With rSCAN, we obtain for Al4P3As (#38) (+1.2% [010] uniaxial strain) (remark: doubtful) an electron effective mass m* of 0.31 m₀.
Calculations on MgS3 (#25) with HSE yield a computed electronic band gap of 0.00 eV.
Calculations on alpha-GaN (+1.2% isotropic strain within the (11-20) plane) with r²SCAN yield a strain energy Es of 3.550 meV/atom and a mean in-plane stress σ∥ (positive = tensile) of 4.609 GPa.
With EAM (force field), we obtain for CsCl-type TaW a longitudinal wave speed cL in a polycrystal of 4.590 km s⁻¹, a polycrystalline shear wave velocity of 2.390 km s⁻¹ and a Debye temperature from elastic constants of 311.1 K.
With MACE-MPA-0 (machine-learned potential), we obtain for InGa2AlO6 (Cm) a V/N of 11.6 Å^3/atom.
With GGA-PBEsol, we obtain for CdZnV2S7 (C2) a length of lattice vector a of 7.046 Å, a b of 11.64 Å, a c-axis lattice parameter of 6.146 Å, a density of 3.381 g/cm³, a mean distance to the closest neighbouring atom of 2.184 Å and a lattice parameter β (conventional cell) of 100.8 °.
With r²SCAN, we obtain for ThPd2Ge2 (#139) a density of electronic states g(E) within roughly 0.2 eV on either side of the Fermi level of 0.424 states/eV per atom, a VRH shear modulus G of 48.89 GPa, a Hill-averaged Young's modulus of 131.3 GPa, an elastic constant C11 of 193.2 GPa, an elastic constant C12 of 95.77 GPa and an elastic constant C13 of 120.0 GPa.
Calculations on TaAsI (P3m1) with PBE+D3(BJ) yield a length of lattice vector a of 3.587 Å, a c-axis lattice parameter of 6.296 Å, a density of 9.061 g/cm³ and a mean distance to the closest neighbouring atom of 2.676 Å.